K₂P₃ in Fddd, no. 70, substitutional Sr on the K site (8-fold site), 1 in 16
functional: r2SCAN
substitution energy: -0.11 eV

TiNb (110) surface in P4/nmm, no. 129, 9.2 Å film
functional: r2SCAN
specific surface energy: 2.03 J m-2

Ca₂Ni₂Ga₃ (100) surface in C2/m, no. 12, 4.5 Å film
functional: r2SCAN
average nearest-neighbor distance ⟨d_NN⟩: 2.441 Å
film thickness measured between the outermost atomic centers: 2.953 Å
shortest nearest-neighbor distance: 2.374 Å

MoNiB₂ (010) surface in P2₁/m, no. 11, 4.5 Å film
functional: r2SCAN
work function: 4.92 eV